{"compound": "Σ77 (8-23)[11-2] symmetric tilt grain boundary in CsCl-type NiAl", "method": "RPBE", "remark": "not checked against measurements", "work of separation (W_sep) [J/m2]": 3.01}
{"compound": "hydroxylated monoclinic HfO2(-111), with 2.3 terminal OH and 2.3 bridging OH per nm²", "system": "C atom (in C2H5S; bonded to 3 H and C) of the adsorbed product of the step OH* + EtSH → SEt* + H2O, coverage 0.76 per nm²", "method": "r2SCAN ΔSCF on r2SCAN+rVV10 geometries", "remark": "its lab check passed, but had no case like this; the product may have lower forms", "C 1s BE (vs. E_vac of the adsorbate-free surface, one-point calibration to experiment) [eV]": 289.66}